Computed values

dimerized Si(100) (2×1) with a monolayer of F, one on each dimer atom, C atom (in CO; bonded to O, and to 2 Si of the surface) of reacted CO (inserted into a surface Si-Si bond), adsorbed at a surface density of 0.85 × 10¹⁴ per cm²; r²SCAN on r²SCAN+rVV10 geometries (remark: other products may be lower; less sure, as electrons probably drifted into a level that the hole pulls down); Bader charge of C with the core hole (hole charge included) -0.63 e; adsorbate's uptake of Bader electrons in response to core ionisation (overstates the charge transfer) 0.76
zinc incorporated at one Al lattice site 1.1 Å beneath the Al3Ta(110) surface (Al-terminated); RPBE on rescaled rev-vdW-DF2 geometries (remark: the same calculation in rev-vdW-DF2 missed its lab check on pure metals); energy to replace one aluminum atom with zinc using the elemental solids as reservoirs 0.46 eV; segregation energy relative to the equivalent site 4.0 Å below the surface (negative if this site is favored) 0.11 eV